Crystal, Symmetry, System, Theory, Remark, Result, experimental value
triclinic C4H8N2O2Se, P-1, P = 4.5 GPa, HSE06+D3, -, atomic volume 8.1 Å^3/atom, -
Ge2SeTe, -, "sheet, +1.5% biaxial strain in its plane", evGW0@PBEsol, -, computed band gap 1.15 eV, -
monoclinic HfAu4Hg, C2/m, -, HSE06 hybrid DFT, -, computed band gap 0.00 eV, -
rhombohedral In8As7Sb, R3, -, SevenNet-0 (machine-learned potential), -, E_form -0.12 eV atom⁻¹, -
hexagonal Mg4IrNiIn2, P-6m2, using the Mg4IrPtIn2 cell parameters, DFT (PBEsol), -, K0 72 GPa, -
orthorhombic Ta4Au, Fmmm, -, EAM (force field), doubtful: it relaxed to a cell whose proportions differ from the given one's by over 8%, lowest q = 0 optical phonon frequency ν_opt (minus sign if imaginary) 29.83 cm-1, -
cubic AuSb2 (gold diantimonide), Fm-3m, -, PET-OMAD-S (machine-learned potential), without LO-TO splitting, top zone-centre optical mode 103 cm-1, -
FeB-type zirconium monogermanide, -, P = 4 GPa, SCAN, -, computed band gap 0.00 eV, "ZrGe (Pnma) at ambient pressure: band gap 0 eV (metallic, no gap)"
cubic VSi4, Im-3m, -, DFT (PBEsol), -, D(E) averaged from about 0.2 eV below to about 0.2 eV above EF 0.543 states/eV per atom; Voigt–Reuss–Hill shear modulus 70.91 GPa; VRH Young's modulus 178.3 GPa; elastic modulus C11 162.7 GPa; elastic modulus C12 102.6 GPa; elastic modulus C44 124.5 GPa, -
tetragonal Rh5Pd4, I4/mmm, -, MACE-MPA-0 (machine-learned potential), -, atomic volume 14.7 Å^3/atom, -
monoclinic C6H4N2Se, P21/c, P = 6 GPa, r2SCAN+rVV10, doubtful: the result may have an error that comes from the set-up or the analysis, CBM effective mass 2.79 m0, -
SrAg3Al2, P6/mmm, -, AM05, -, E_form -0.23 eV atom⁻¹, -
L12 LaPd3, Pm-3m, -, PET-OMAD-S (machine-learned potential), -, K0 235 GPa, -
Ca2RuTaO6, C2/m, -, PBEsol+DMFT, -, highest long-lived on-site d-electron moment in the paramagnetic (PM) phase 0.897 Bohr magnetons; largest instantaneous d-electron local moment 1.365 Bohr magnetons, -
rhombohedral BeCu4S5, R3m, "+1% equibiaxial strain in (11-20), other strain components zero", MACE-MPA-0 (machine-learned potential), -, total energy per atom referenced to zero strain 1.871 meV/atom; mean in-plane stress (negative in compression) 1.704 GPa, -
ScInN2, Cm, -, MACE-MPA-0 (machine-learned potential), without LO-TO splitting, top zone-centre optical mode 544 cm-1, -
rhombohedral InGa3S4, R3m, P = 4 GPa, r2SCAN+D3(BJ), -, hole effective mass (harmonic mean over directions) 0.372 m0, -
Al2Ti2O7, C2/c, at 12 GPa, DFT (PBEsol), -, computed band gap 2.90 eV, -
orthorhombic Hf7AlC2N2, Pmm2, -1.5% equibiaxial strain in (001), r2SCAN-L, -, D(E) averaged from about 0.4 eV below to about 0.4 eV above EF 0.466 states/eV per atom, -
orthorhombic Sc4S3, Cmmm, -, rMS-RPBEl, doubtful: it includes the strain energy of another functional's geometry, E_form -1.56 eV atom⁻¹, -
Hf5Al4, P63/mcm, -, vdW-DF3-opt2, -, E_form -0.31 eV atom⁻¹, -
orthorhombic RuCo5Cu2, Immm, under +4.5% shear between [001] and [100], DFT-LDA, -, magnetization M 0.97 Bohr magnetons per atom, -
tetragonal Zn4BiSe2Cl, I4/mmm, -, DFT (PBEsol), -, atomic volume 19.9 Å^3/atom, -
Al5AsSe4, Immm, -, HSE06 hybrid DFT, -, computed band gap 0.00 eV, -
tetragonal Ca2AlGaN2, I-4m2, -, PET-MAD-S 1.6 (machine-learned potential), -, K0 81 GPa, -
tetragonal CuSbN2, I-42d, -, PBEsol+D3, -, E_form 0.39 eV atom⁻¹, -
tetragonal Zn2HgS2Te, I-4m2, -, Stillinger-Weber (force field), -, K0 81 GPa, -
cubic Fe3NiN4, P-43m, -, AM05, -, atomic volume 9.3 Å^3/atom, -
cubic IrRuZnGa, F-43m, -, DFT (PBEsol), -, D(E) averaged from about 0.2 eV below to about 0.2 eV above EF 0.933 states/eV per atom; mean carrier speed at the Fermi energy 4.344 10⁵ m/s; Voigt–Reuss–Hill shear modulus 98.03 GPa; VRH Young's modulus 258.1 GPa; elastic modulus C11 319.8 GPa; elastic modulus C12 192.3 GPa, -
trigonal Li2Ta2SeO3, P3m1, -, HSE06 hybrid DFT, -, computed band gap 1.90 eV, -
tetragonal LiAg6Al, P4/mmm, -, SevenNet-l3i5 (machine-learned potential), -, lowest q = 0 optical phonon frequency ν_opt (minus sign if imaginary) 25.82 cm-1, -
monoclinic La2Hf2O7 (lanthanum hafnate), P21, -, DFT (PBEsol), without LO-TO splitting, top zone-centre optical mode 769 cm-1, "La2Hf2O7 (pyrochlore, Fd-3m): highest zone-centre phonon 755 cm⁻¹ (powder, highest Raman-active mode, F2g, Raman spectroscopy)"